non-crystalline InGaZnO4, O atom (bonded to 1 In, 1 Ga and 1 Zn; 3.41 Å from the defect) at an O vacancy (charge 0; the missing O was bonded to 1 In, 1 Ga and 1 Zn; nearest metals Zn at 1.7 Å, Ga at 1.7 Å, In at 2.5 Å, Ga at 2.6 Å and In at 2.9 Å); r2SCAN (remark: such values missed their lab check; a learned potential made the glass; includes a lasting rearrangement of the glass); C_Q (e²qQ/h) of ¹⁷O: -2.66 MHz; EFG asymmetry parameter η: 0.84